Q: What does DD-PBE0 give for F occupying the oxygen site in a-In₂O₃ (O site initially coordinated by four In (2.12, 2.12, 2.18, 2.25 Å), Fermi level at the CBM, chemical potentials from ½F₂ and ½O₂) (remark: a learned potential made the glass; not checked against measurements; one site in one model)?
A: The formation energy (charge +1) is -1.23 eV.

Task: estimate the HISS result for an As vacancy near the interface of pseudomorphic In0.5Ga0.5P on GaAs(001) (2.1 Å into the GaAs from interface 1, at a site bonded to 4 Ga, Fermi level at the VBM of GaAs, against grey As) (remark: one site in one model; not checked against measurements).
Answer: formation energy (charge +3) 3.05 eV, formation energy (charge +2) 3.29 eV, formation energy (charge +1) 3.35 eV, formation energy (charge 0) 4.35 eV and formation energy (charge -1) 5.37 eV

Task: estimate the RPBE//rev-vdW-DF2 result for CH₃O on CH₂CHCH₂/Ir(211) at a precoverage of 1.8 CH₂CHCH₂/nm² (1.09 nm² surface supercell) (remark: the same calculation in rev-vdW-DF2 missed its lab check on clean surfaces).
Answer: formation energy (against CH4(g), H2O(g) and H2(g)) 1.19 eV and change in adsorption energy from the clean surface (positive if weaker) 0.21 eV

Q: What does DFT-r2SCAN give for Na_i point defect near the interface of a-HfO₂ on a-In₃GaZn₂O₈ (0.5 Å into the amorphous In3GaZn2O8 from interface 2, bonded to 5 O + 1 Zn at charge +1, Fermi level at the VBM of amorphous In3GaZn2O8, against bcc Na) (remark: one site in one model; includes a wider rearrangement of the stack; not checked against measurements)?
A: The formation energy (charge +1) is -2.51 eV.

Q: What does HSE06 (relaxed in HSE06) give for Cl occupying the oxygen site in a-InGaZnO₄ (O position with an original first shell of Ga at 1.86 Å, Zn at 1.97 Å and In at 2.21 Å, E_C − E_F = 0, w.r.t. ½Cl₂ and ½O₂) (remark: a learned potential made the glass; not checked against measurements; one site in one model; includes a lasting rearrangement of the glass)?
A: The formation energy (charge +1) is 2.00 eV.

Task: estimate the DD-PBE0 result for substitutional F at the O site in a-InGaZnO with In:Ga:Zn = 3:1:1 (O site initially coordinated by four In (2.10, 2.18, 2.23, 2.40 Å), Fermi level at the CBM, chemical potentials from ½F₂ and ½O₂) (remark: a learned potential made the glass; not checked against measurements; one site in one model; includes a lasting rearrangement of the glass).
Answer: formation energy (charge +1) -0.76 eV

Task: estimate the DFT-r2SCAN result for an H interstitial near where Al₂SiO₅ meets the (0001) face of GaN (2.8 Å into a-Al₂SiO₅, interface 2 = N-face (000-1) GaN in contact with Al₂SiO₅, 1 O bonding in the +1 charge state, 1 Al bonding in the -1 charge state, Fermi energy at the GaN VBM, H₂ molecules as reference) (remark: one site in one model; its depth differs with its charge; not checked against measurements).
Answer: formation energy (charge +1) -2.48 eV

Task: estimate the optB88-vdW//rev-vdW-DF2 result for atomic H adsorbed on Si-terminated tetragonal WSi₂(112) precovered with 4.8 CH₃ per nm² (1.24 nm² surface supercell) (remark: the same calculation in rev-vdW-DF2 missed its lab check on clean surfaces).
Answer: formation energy (against H2(g)) -0.32 eV and change in adsorption energy from the clean surface (positive if weaker) 0.26 eV

Q: What does DFT-r2SCAN give for the Ga_Si substitutional defect near the SiO₂/GaN interface, polar-face model (5.9 Å into the amorphous SiO2 from interface 1, the Ga face, (0001), of GaN against SiO2, at a site bonded to 4 O, Fermi level at the VBM of GaN, against α-Ga and Si) (remark: one site in one model; not checked against measurements)?
A: The formation energy (charge 0) is 5.62 eV and the formation energy (charge -1) is 5.66 eV.

Q: What does DFT-HSE06 give for Zr on Si's site near the interface of Hf0.5Zr0.5O2/SiO2 on Si(001) (0.8 Å into the amorphous SiO2 from interface 3, the second interface of SiO2 with Hf0.5Zr0.5O2, at a site bonded to 4 O, Fermi level at the VBM of Si, against hcp Zr and Si) (remark: one site in one model; a hybrid's energy for a metal is a doubtful reference; not checked against measurements)?
A: The formation energy (charge 0) is -0.30 eV.

Task: estimate the RPBE//rev-vdW-DF2 result for MeCp-precovered Ru(0001) (1.9 ligands/nm²) with adsorbed CH₂CH₂OH (1.59 nm² surface supercell) (remark: the same calculation in rev-vdW-DF2 missed its lab check on clean surfaces).
Answer: formation energy (against CH4(g), H2O(g) and H2(g)) 2.71 eV

Task: estimate the RPBE//rev-vdW-DF2 result for cyclo[C(CH3)N(CH3)SiHN(CH3)] adsorbed on Ni(111) (remark: the same calculation in rev-vdW-DF2 missed its lab check; some starts fell apart, so it may be short-lived).
Answer: formation energy (against CH4(g), NH3(g), SiH4(g) and H2(g)) 5.24 eV